First-principles data

[HSE06 hybrid DFT] interstitial O in amorphous In-Ga-Zn oxide (In:Ga:Zn = 1:1:4), at a site where it rests at charge 0 as a peroxide ion, with O bonded to Zn at 2.03 Å, Zn at 2.10 Å, Zn at 2.11 Å, and O bonded to Zn at 1.96 Å, In at 2.26 Å (remark: a learned potential made the glass; not checked against measurements, and a related check on crystals missed; a single hole may be bound too weakly; one site in one model): effective two-electron correlation energy (U_eff) = -0.82 eV
[PBEsol ΔSCF on r²SCAN+rVV10 geometries] Si(100)-(2×1):H,OH with one of each on every dimer and all OH along the same edge of the row, C atom (in a molecule with no bond to the surface; bonded to 3 H and C; one of 2 alike) of intact adsorbed iPrOH, adsorbate coverage of 0.85 per nm² (remark: not checked against measurements): core-level C 1s binding-energy shift (relative to C bonded to 3 H and C in gaseous iPrOH) = -1.40 eV
[r2SCAN meta-GGA] α-quartz SiO2 [#154], migration of the Pt interstitial, path: the lowest for long-range travel along one line, charge 0 (remark: a rival form or path lies close; not checked against measurements): migration volume ΔVm = ∂Em/∂P = 0.6 Å^3, ∂Em/∂ε_biax in the (001) plane, tensile strain positive = -17 meV/%, minimum strain derivative of the migration barrier over orientations, uniaxial stress along [100] (tensile strain positive) = -23 meV/%, largest (most positive) strain coefficient of the migration energy among orientations, under uniaxial tension along [100] = 6 meV/%
[HSE06 (partly with r²SCAN force constants) + T-matrix and Boltzmann transport] α-Al2O3, As_O defect, orientationally averaged, +5 charge state, As displaced on relaxation into an interstitial–vacancy-like pair, without phonon–carrier scattering (remark: the same calculation in r2SCAN missed its lab check on dopants that give free carriers; the defect's scattering is probably a little low; rough, as an atom is too loosely held to be harmonic): lattice thermal conductivity at room temperature for a defect concentration of 1 × 10¹⁷ cm⁻³ = 37.3 W m-1 K-1, κph (T = 300 K, n_def = 1 × 10¹⁸ cm⁻³) = 36.7 W m-1 K-1, lattice thermal conductivity (LTC) with 1 × 10^19 defects/cm^3 at room temperature = 32.9 W m-1 K-1, 300 K lattice thermal conductivity at a defect density of 1E20 cm-3 = 19.3 W m-1 K-1
[harmonic transition-state theory on optB88-vdW//rev-vdW-DF2] the reaction CH3C(O)CHC(CH2)O* → CH3CCHC(CH2)O* + O* on Co/Si-terminated CoSi(100) precovered with 15.4 Si per nm², 1.17 nm² cell (remark: the same calculation in rev-vdW-DF2 missed its lab check on clean surfaces' barriers; the surface itself rearranges; the layer rearranges into a higher form than its reference, and a lower one may exist): 300 °C reverse rate constant per site at unit coverages, log10(k/s⁻¹) = -0.8
[r²SCAN-D4/SMD//B3LYP-D4] the aqueous cleavage of the Si-O bond of Si(OSiH3)2(OCH3)-OSiH3 (a cluster model of SiO2) by water, 3 further explicit waters, in pure water, associative path (remark: this method missed its lab check): complexation free energy at 25 °C (reactant complex minus separated reactants) = 16.9 kJ mol⁻¹, Gibbs free energy of the first transition state (Si-O bond formation) relative to the separated reactants at 25 °C = 58.5 kJ mol⁻¹, ΔG for forming the first intermediate, an adduct, from the separate reactants at 25 °C = 53.8 kJ mol⁻¹, Gibbs free energy of the second intermediate (adduct) relative to the separated reactants at 25 °C = 72.7 kJ mol⁻¹, relative Gibbs energy of intermediate 3 (adduct, 25 °C, separated reactants = 0) = 70.0 kJ mol⁻¹, ΔG of adduct intermediate IM4 with respect to the separate reactants at 25 °C = 69.4 kJ mol⁻¹
[ωB97M-V//ωB97X-D3(BJ)] prereactive complex in the gas-phase abstraction reaction of BBr3 with SiCl3 forming BBr2 and SiBrCl3, 2S+1 = 2 (remark: not checked against measurements): 298 K enthalpy referenced to the isolated reactants = -41.2 kJ mol⁻¹
[r²SCAN+rVV10//rev-vdW-DF2] reaction of adsorbed cyclo[CCHCH2CH(O)CHCH] with adsorbed O to adsorbed cyclo[CCHCHCH(O)CHCH] and OH on Ru(10-15) (remark: the same calculation in rev-vdW-DF2 missed its lab check): Ea relative to separately adsorbed reactants = 1.88 eV
[r2SCAN meta-GGA] an extra Co atom in amorphous HfO2, charge +3, mean over cells' lowest sites (remark: a learned potential made the glass): q_Bader(Co) = 1.52 e, total magnetic moment = 1.5 μB
[rev-vdW-DF2] NH3 adsorbed on the TiSi2 (131) facet terminated by silicon and titanium (C54 structure, a axis shortest, c axis longest): minimum adsorbate–surface N–Ti distance = 2.23 angstrom, d_N–H of the adsorbed species = 1.02 angstrom
[PBE0-D3(BJ)/SMD//B3LYP-D4] Si–N bond cleavage in Si(NH2)3-NHBH2 (a cluster model of SiBN) by H3PO4 in aqueous solution, 3 additional explicit water molecules, 1 M etchant, associative mechanism (remark: this method missed its lab check): complexation free energy at 25 °C (reactant complex minus separated reactants) = -20.4 kJ mol⁻¹, free energy of TS1 (Si–O formation with H transfer) relative to the isolated reactants at 25 °C = 13.6 kJ mol⁻¹, ΔG for forming the first intermediate, an adduct, from the separate reactants at 25 °C = -78.2 kJ mol⁻¹, TS2 free energy referenced to the free reactants (H-transfer step, T = 25 °C) = 13.9 kJ mol⁻¹, Gibbs free energy of the second intermediate (adduct) relative to the separated reactants at 25 °C = 15.5 kJ mol⁻¹, Gibbs free energy of TS3 (Si-N bond cleavage) relative to the separated reactants at 25 °C = 20.6 kJ mol⁻¹
[ωB97M(2)//PBE0-D3(BJ)] gaseous Ru(iPr-amd)2, iPr-amd: N,N'-diisopropylacetamidinato: energy of the broken-symmetry singlet relative to the triplet = 34.6 kJ mol⁻¹
[PBEsol on HSE06 geometries] o-HfO2 [#29], Si_Hf defect, charge +1, spin 1/2, about C1 symmetry, nucleus: O with 1 Si at 1.87 Å and 2 Hf at 2.10 to 2.23 Å, 2.23 Å from the atom with the most spin (remark: the electron may be partly the host's own): isotropic ¹⁷O hyperfine constant A_iso = -35.6 MHz, uniaxial hyperfine constant b of the oxygen-17 nucleus (A∥ = a + 2b) = -45.4 MHz, nuclear quadrupole coupling constant of ¹⁷O = -3.36 MHz, integrated spin magnetization in the atom's Voronoi volume = 0.285 electrons
[scalar-relativistic r²SCAN] neutral Mg atom interacting with a neutral Hg atom in vacuum, lowest-lying state found, classical elastic scattering, repulsive part of the interaction, vs. relative kinetic energy (remark: not checked against measurements): momentum-transfer cross section at 100 eV = 4.05 Å², momentum-transfer cross section at 300 eV = 2.44 Å², momentum-transfer cross section at 1000 eV = 1.25 Å², momentum-transfer cross section at 3000 eV = 0.623 Å²
[r2SCAN meta-GGA] InGaZnO4 (amorphous, quench rate = 3 K/ps), O atom (neighbours Ga at 1.88 Å (which has 4 O), Zn at 1.93 Å (4 O), Zn at 2.08 Å (4 O), Zn at 2.11 Å (4 O); 2.5 Å from the defect) at an O vacancy (charge +2; the missing O was bonded to 1 In, 1 Ga and 2 Zn; nearest metals Zn at 2.1 Å, In at 2.2 Å, Zn at 2.3 Å, Ga at 2.6 Å and Ga at 3.6 Å) (remark: not checked against measurements; a learned potential made the glass; includes a lasting rearrangement of the glass; without the cell's charged background, about 0.2 eV higher per unit of positive charge; with the core hole its sign may differ): initial-state O 1s core-level binding energy shift relative to the O average in the defect-free film = 0.15 eV, O 1s BE shift (initial state only, same atom, defective minus pristine) = 0.59 eV
[optB88-vdW//rev-vdW-DF2] elementary step *Nb(N(CH3)2)3 → *Nb(N(CH3)2)2 + *N(CH3)2 over the Si-terminated NbSi2 (10-12) facet (remark: the same calculation in rev-vdW-DF2 missed its lab check; the surface itself rearranges; the barrier may be too low, as DFT didn't follow the whole path): reaction barrier measured from the adsorbed reactant = 0.99 eV
[DFT (PBEsol)] H at the asymmetric 61.9° grain boundary (1 -5 5)/(-7 -1 1) (Σ17) in fluorite CoSi2, lowest arrangement found, 3.96 solute atoms per nm² (remark: not checked against measurements; may depend on the cell's size): average ΔE_seg per solute relative to the lowest-energy bulk site in CoSi2 (negative values favor segregation) = -0.59 eV
[ωB97X-D3(BJ)] gaseous Nb(SiH3)F4, name: tetrafluoro(silyl)niobium: zero-point energy = 0.924 eV
[HSE06 hybrid DFT] near-interface Si dangling bond with two Si and one Ge back-bonds in the HfO2/SiO2/Si-strained Si0.75Ge0.25(001) stack, 0.5 Å into Si0.75Ge0.25 from interface 1 (top (001) face of Si0.75Ge0.25, in contact with SiO2) (remark: one site in one model; this method failed its lab check on Si and SiC): Et − Ev (0/-1), Si0.75Ge0.25 = 0.57 eV
[PBEsol ΔSCF on r²SCAN geometries] β-Si3N4, P_Si–H_i complex, charge 0, atom: N with 1 H at 1.01 Å and 2 Si at 1.69 Å, 1.0 Å from the defect (remark: such values missed their lab check): nitrogen 1s core-electron binding energy minus its value at the same site in the defect-free lattice = -0.19 eV, N 1s XPS chemical shift vs. the mean of all nitrogen sites in the defect-free crystal = -0.48 eV
[r²SCAN+rVV10] fluorinated m-ZrO2(001), with 7.5 bridging F per nm², after adsorbing 5.6 HF per nm², periodic surface cell, 1.07 nm² in area (remark: a rebuilt layer, which a real surface needn't reach): highest occupied energy level in the top half of the slab with respect to vacuum = -8.22 eV, LUMO level of the upper half of the slab relative to vacuum = -3.80 eV
[HSE06 on r²SCAN geometries] amorphous Ga-Zn-O with Ga:Zn = 1:2, H atom (neighbours Ga at 1.55 Å (which has 3 O); nearest O at 2.74 and 2.85 Å) at an O vacancy holding one H (charge 0; as H on metal; the missing O was bonded to 2 Ga and 2 Zn; nearest metals Ga at 1.8 Å, Zn at 2.6 Å, Zn at 2.8 Å, Zn at 3.3 Å and Ga at 3.4 Å) (remark: a learned potential made the glass; this form is never the stable one in HSE06): local s spin magnetization inside the PAW sphere = 0.001 electrons
[ωB97X-D3(BJ)] homogeneous gas-phase protolytic reaction between ZrF4 and HI producing ZrF3I and HF: Δ‡S at 298 K and 1 bar (singlet PES, referenced to separated reactants) = -129.3 J/(mol K), vibrational zero-point component of Δ‡H on the singlet PES referenced to the separated reactants = -0.1 kJ mol⁻¹
[HSE06 on r²SCAN geometries] amorphous In-Ga-Zn oxide (In:Ga:Zn = 2:2:1), O atom (bonded to 3 Ga; 2.62 Å from the defect) at interstitial H (charge -1; as H on metal; nearest metals In at 2.0 Å, Ga at 2.1 Å, In at 2.2 Å, Ga at 2.6 Å and Ga at 3.0 Å) (remark: such values missed their lab check; a learned potential made the glass; usually not the lowest form at this charge): ¹⁷O QCC (C_Q) = 6.39 MHz
[scalar-relativistic Hartree-Fock] neutral Ar atom interacting with a neutral Sc atom in vacuum, unrestricted formalism, lowest electronic state obtained (remark: unlike r2SCAN's): number of unpaired electrons (nα − nβ) at r = 0.25 Å = 3, number of unpaired electrons (nα − nβ) at r = 0.45 Å = 3, number of unpaired electrons (nα − nβ) at r = 1.1 Å = 5
[r²SCAN-D4//PBE0-D3(BJ)] gas-phase reaction Hf(NH2)3(NMe2) → Hf(NH2)3 + NMe2 (remark: not checked against measurements; a structure keeps a stray imaginary mode): bond dissociation energy at 298 K (as an enthalpy) = 359.4 kJ mol⁻¹
[RPBE ΔSCF on r²SCAN+rVV10 geometries] gaseous tetramethoxygermane (Ge(OMe)4), O atom (bonded to C and Ge; one of 4 alike), single molecule in vacuum: O 1s core-electron binding energy (CEBE) relative to vacuum after calibration to a single measured line = 537.72 eV, O 1s core-level shift with respect to O bound to 2 H atoms in gaseous H2O = -2.18 eV
[HSE06 + transition-state theory with r²SCAN prefactors] H interstitial in amorphous In-Ga-Zn-O (In:Ga:Zn = 1:3:6), independent structural model 6 with 154 atoms (remark: a learned potential made the glass; the activation energy is too high, to judge by measurements): base-10 logarithm of the defect diffusivity in cm²/s at 100 °C in the +1 charge state = -14.1, base-10 logarithm of the defect diffusivity in cm²/s at 200 °C in the +1 charge state = -11.4, base-10 logarithm of the defect diffusivity in cm²/s at 300 °C in the +1 charge state = -9.7, base-10 logarithm of the defect diffusivity in cm²/s at 400 °C in the +1 charge state = -8.5
[harmonic transition-state theory on optB88-vdW//rev-vdW-DF2] surface reaction SiF2* → SiF* + F* on the Si-terminated PtSi(011) surface (axes b < a < c) (remark: the same calculation in rev-vdW-DF2 missed its lab check on barriers): log10 of the forward rate coefficient in s⁻¹ at 200 °C = 4.7, log10 of the forward rate coefficient in s⁻¹ at 300 °C = 6.0, log10 of the forward rate coefficient in s⁻¹ at 400 °C = 7.0, 300 °C reverse rate constant per site at unit coverages, log10(k/s⁻¹) = 4.0, log10 of the reactive sticking coefficient at 300 °C = 0.0
[r²SCAN-D4//ωB97X-D3(BJ)] the gas-phase dissociative electron attachment e⁻ + Hnacnac → CH3NC(CH3)CHC(CH3)NH⁻ + CH3, parent molecule: N,N'-dimethyl-2,4-pentanediimine (enamine) (remark: not checked against measurements): reaction threshold energy from thermochemistry at 0 K = 1.06 eV
[PBE0-D3(BJ)//ωB97X-D3(BJ)] the gas-phase dissociative ionization e⁻ + Ta(NEt)F3 → Ta(NEt)F2⁺ + F + 2 e⁻ (remark: not checked against measurements): reaction threshold energy from thermochemistry at 0 K = 14.28 eV
[optB88-vdW//rev-vdW-DF2] Ti(N(CH3)2)2(NH3)Cl2 adsorbed on N/Ti-terminated TiN(100) (remark: the same calculation in rev-vdW-DF2 missed its lab check): formation energy relative to Ti(s), CH4(g), NH3(g), HCl(g) and H2(g) = -4.83 eV